Calculated properties

According to r2SCAN+D3(BJ), copper indium disulfide(010) in Pna21 (3.9 Å thick layer) has a surface energy of 0.61 J m-2. At the BEEF-vdW level, a Fe dopant on a Mn site in LMP in Cmcm (1 of 4 replaced) (remark: not the ground state) shows a M_tot per cell of 19 μ_B and a max. atomic spin moment m_s of 4.538 μ_B. At the r2SCAN+SOC level, ordered Sn0.25Si0.25Ge0.5 in P-3m1 shows a mean density of states in a window of roughly ±0.2 eV centred on E_F of 0.024 states/eV per atom. At the hybrid DFT (HSE06) level, SrCaSn in Pnma shows a ΔH_f of -0.74 eV atom⁻¹. At the rev-vdW-DF2 level, Hf2Sn3S9Se in Cm shows a direction-averaged hole mass m_h (harmonic mean) of 0.614 m_e. At the DFT (r2SCAN) level, Pd2Sn(010) in Pnma (4.3 Å thick layer) shows a work function of 4.72 eV. At the DFT (r2SCAN) level, Sr substituting for La in LaCuHf2N4 in Cmcm (1 in 6) shows a cell length a of 3.301 Å, a length of lattice vector b of 10.98 Å, a lattice parameter c of 11.19 Å, an avg. dopant–NN distance (2 neighbors) of 2.481 Å and a relative change in volume per atom of -0.036 %. According to HISS, a neutral missing Pa atom in Pa3P4 in I-43d (cell size N_atoms = 28) has a mean density of states in a window of roughly ±0.4 eV centred on E_F of 0.618 states/eV per atom. According to hybrid DFT (HSE06), ordered Mg0.5Zn1.5La in P4/mmm (remark: doubtful: it relaxed to a cell whose proportions differ from the given one's by over 8%) has a mean density of states in a window of roughly ±0.4 eV centred on E_F of 0.538 states/eV per atom. According to DFT (PBEsol), a (110) surface slab of V5Cr3 (approximately 8 Å thick) has a work function of 4.83 eV. At the DFT (r2SCAN) level, the (11-20) surface of RbSmSe2 in R-3m (4.3 Å film) shows a magnetization M of 1.25 μB per atom. At the DFT (r2SCAN) level, Sc5AsSe5(100) in C2/m (11.4 Å thick layer) shows a theoretical E_g of 0.00 eV. According to SevenNet-l3i5+D3(BJ) (machine-learned potential), Se substituting for Te in Mg3HgTe4 in P-43m (1 in 16) has a ΔE_sub of -0.56 eV. According to M06-SX, a neutral missing Te atom (next to 1 Cd and 3 Mg) in MgCd5S4Te2 in P3m1 (cell size N_atoms = 36) has a theoretical widest band gap in the vicinity of the Fermi level of 0.557 eV and a theoretical E_LUMO − E_HOMO of 0.557 eV. According to MS1, the (010) surface of Pb4Cd2S3Se3 in C2/m (6.2 Å film) (remark: doubtful: it includes the strain energy of another functional's geometry) has a surface energy of 0.50 J m-2. According to DFT (PBEsol), Hf2NbGe in P4/mmm has a mean density of states in a window of roughly ±0.4 eV centred on E_F of 0.744 states/eV per atom. According to SOGGA11, PdCuO2 in R-3m has a mean density of states in a window of roughly ±0.4 eV centred on E_F of 0.808 states/eV per atom. At the DFT (r2SCAN) level, VSnSe4 in P-1 shows a magnetization M of 0.19 μB per atom. At the hybrid DFT (HSE06) level, CdHg4S2Se3 in I-4m2 shows a theoretical E_g^dir of 0.249 eV. At the OFR2 level, a Ba dopant on a Sr site in Sr2ScPd7P3 in I-4m2 (1 of 4 replaced) shows a mean density of states in a window of roughly ±0.4 eV centred on E_F of 0.429 states/eV per atom. At the DFT-LDA level, neutral antisite Ti on the Mo sublattice in TiMoCN in P-3m1 (32-atom cell, μ_i = μ_i(pure element)) (remark: doubtful: it includes the strain energy of another functional's geometry) shows an E_form of -0.89 eV. At the HSEsol+SOC level, BaRuP in P4/nmm shows a theoretical E_g of 0.00 eV. According to DFT (PBEsol), RbMoTeO6(11-20) in P312 (8.0 Å thick layer) has a mean density of states in a window of roughly ±0.2 eV centred on E_F of 0.211 states/eV per atom. At the PET-OMat-S+D3(BJ) (machine-learned potential) level, a Bi dopant on a S site (next to 4 Ag and 2 Y) in CaYAgS3 in C2/m (1 of 18 replaced) shows a ΔE_sub of 2.70 eV.